Computed values

We ran r2SCAN+rVV10 on Hg<sub>3</sub>Sb<sub>2</sub>O<sub>2</sub>F<sub>8</sub> [No. 2] and found that its magnetization M is 0.00 Bohr magnetons per atom.